DFT results

Task: estimate the DFT (PBEsol) result for a Ga-for-Zn substitution (Ga_Zn) (3-fold site) in Ca3RhZn3 intermetallic (#2) (1/12 substitution).
Answer: density of states within about 0.4 eV of the Fermi level 0.608 states/eV per atom

Q: What does HSE06 hybrid DFT give for a neutral Ni vacancy defect (Vac_Ni) (9-fold site) in YNi4Ga6 intermetallic (#187) (33-atom supercell)?
A: The density of states within about 0.4 eV of the Fermi level is 0.289 states/eV per atom.

Task: estimate the HSE06 hybrid DFT result for chromium nickel molybdenum boride (Cr7NiMo8B8) (#8).
Answer: density of states within about 0.4 eV of the Fermi level 0.481 states/eV per atom

Q: What does r2SCAN+rVV10 give for a Cd-for-Bi substitution (Cd_Bi) (site 1 of 2) in calcium bismuth ruthenium oxide (CaBi2RuO6) (#146) (1/6 substitution)?
A: The density of states within about 0.4 eV of the Fermi level is 0.271 states/eV per atom, the spin polarisation near the Fermi level is -99.31 %, the net spin moment of the cell is 7 μB and the largest spin moment on one atom is 1.520 μB.